low quartz (silica), Sn–vacancy complex (Sn_Si–V_O), charge 0, atom: O with 1 Si at 1.60 Å and 1 Sn at 1.97 Å, 2.0 Å from the defect
functional: PBEsol ΔSCF on r²SCAN geometries
remark: such values missed their lab check
O 1s core-level shift relative to the perfect crystal: -1.24 eV